{"formula": "CH2 adsorbed on Al/Ni-terminated NiAl(110) precovered with 8.5 CH3 per nm²", "case": "0.94 nm² cell", "xc": "rev-vdW-DF2", "remark": "this method missed its lab check on clean surfaces; the layer rearranges into a higher form than its reference, and a lower one may exist", "formation energy relative to CH4(g) and H2(g) [eV]": 2.08, "ΔE_ads relative to the clean surface (positive = weaker adsorption) [eV]": 0.60}